Within r2SCAN with HSE06 band edges, a TiSi/Ga₂AsSb(110) Schottky junction (remark: this method failed a lab check: a barrier's change between two contacts on one III–V crystal; this method failed a lab check: a barrier's change between two nitrides or other such compounds on Si or Ge) is found to have an n-SBH of 0.06 eV and a p-SBH of 0.35 eV. Within r2SCAN with HSE06 band edges, a Ta₅As₄/ZnO(10-10) Schottky junction (remark: this method failed its lab check) is found to have an n-SBH of -0.06 eV and a p-SBH of 2.55 eV. a Mg₂Cu/6H-SiC(000-1) Schottky junction was studied in r2SCAN with HSE06 band edges (remark: this method failed its lab check), where its n-SBH equals 1.71 eV and its p-SBH equals 1.20 eV. P6/mmm YSi2(10-10) on Pnnm RuP2(101) was studied in r2SCAN+rVV10 with HSE06 band edges (remark: this method failed a lab check: a barrier's change between two metals on one substrate), where its n-SBH equals 0.46 eV and its p-SBH equals 0.59 eV. Within r2SCAN with HSE06 band edges, a Ta/diamond(110) Schottky junction (remark: this method failed its lab check) is found to have an n-SBH of 4.28 eV and a p-SBH of 1.01 eV. Measurements on Ta on C (diamond) find a Schottky barrier for holes of 0.8 eV ((001) face, hydrogen-terminated surface, I-V). Within r2SCAN with HSE06 band edges, Zr5Si3 on AlGaN2(000-1) (remark: this method failed its lab check) is found to have an n-SBH of 1.73 eV and a p-SBH of 2.46 eV. InSe(0001) [P-6m2] contacted by NbN(10-10) [P-6m2] was studied in r2SCAN+rVV10 with HSE06 band edges (remark: this method failed a lab check: a barrier's change between two metals on one substrate), where its n-SBH equals 0.99 eV and its p-SBH equals 0.11 eV. the interface between Ir(001) and Sn-ended SrSnO₃(010) was studied in r2SCAN+rVV10 with HSE06 band edges, where its n-SBH equals 1.26 eV. La₂SiO₅(100) [P2₁/c] contacted by PdGa(110) [P2₁3] was studied in r2SCAN+rVV10 with HSE06 band edges (remark: this method failed a lab check: a barrier's change between two metals on one substrate), where its n-SBH equals 2.73 eV and its p-SBH equals 3.51 eV. Within r2SCAN with HSE06 band edges, a ScPt/Si(111) Schottky junction (remark: this method failed its lab check) is found to have an n-SBH of 0.26 eV and a p-SBH of 0.86 eV. a Tm/Cd₂SeTe(001) Schottky junction was studied in r2SCAN with HSE06 band edges (remark: this method failed a lab check: a barrier's change between two contacts on one III–V crystal; this method failed a lab check: a barrier's change between two nitrides or other such compounds on Si or Ge; 4f levels left out), where its n-SBH equals -0.33 eV and its p-SBH equals 1.43 eV. VSb2 on H-terminated diamond(110) was studied in r2SCAN with HSE06 band edges (remark: this method failed its lab check), where its n-SBH equals 4.94 eV and its p-SBH equals 0.35 eV. monolayer WSi2N4 on TiN(100) was studied in r2SCAN+rVV10 with HSE06 band edges (remark: this method failed a lab check: a barrier's change between two contacts, against spectra), where its n-SBH equals 0.065 eV and its p-SBH equals 2.629 eV. Within r2SCAN with HSE06 band edges, an YH₂/AlGaN₂(000-1) Schottky junction (remark: this method failed its lab check) is found to have an n-SBH of 1.12 eV and a p-SBH of 3.06 eV. Within r2SCAN+rVV10 with HSE06 band edges, Re(0001) on CaF2(111) (fluorite structure) is found to have an n-SBH of 3.71 eV. Within r2SCAN+rVV10 with HSE06 band edges, RbSmO₂(10-14) [R-3m] contacted by TbZn(110) [Pm-3m] (remark: this method failed a lab check: a barrier's change between two metals on one substrate; 4f levels left out) is found to have an n-SBH of 0.40 eV and a p-SBH of 4.48 eV.